Calculations on a F_i-V_Ca pair in cubic CaF2 (charge -1) with r²SCAN yield a Bader charge of Ca (mean over 2 atoms 3.7 Å from the defect's centre) of 1.68 e and a Bader charge of Ca (mean over 4 atoms 3.8 Å from the defect's centre) of 1.69 e.